## monoclinic Ba4Cu2Au in C2/m, No. 12
r2SCAN results
density of states within about 0.4 eV of the Fermi energy: 0.763 states/eV per atom
shear modulus (VRH average): 9.39 GPa
Hill-averaged Young's modulus: 24.09 GPa
polycrystalline Poisson's ratio ν (Hill average): 0.283
polycrystalline longitudinal elastic wave velocity v_l: 2.416 km s⁻¹
polycrystalline transverse sound velocity: 1.329 km s⁻¹

## tetragonal Zr4AuAs in P4/mcc, No. 124
PBEsol results
density of states within about 0.4 eV of the Fermi energy: 0.790 states/eV per atom

## 1T-TaS2 in P-3m1
r2SCAN results
density of states within about 0.4 eV of the Fermi energy: 0.478 states/eV per atom

## tetragonal CePdGa6 in P4/mmm, No. 123, Ge substitutional on Ga (next to 5 Ga), 1 in 24
BEEF-vdW results
density of states within about 0.4 eV of the Fermi energy: 0.942 states/eV per atom
electron spin polarization in an energy window around E_F: 56.74 %
maximum local spin moment: 0.836 Bohr magnetons